Calculated properties

Within DFT-PBEsol, Ni_Pt (4-fold site) in Ca2TaPt3Si4 (space group C222) (1 of 9 replaced) is found to have a density of states within about 0.4 eV of the Fermi level of 0.423 states/eV per atom. Sc_La in orthorhombic LaGaO3 (space group Pnma) (1 of 8 replaced) was studied in GAM (remark: doubtful: it includes the strain energy of another functional's geometry), where its substitution energy equals 1.17 eV.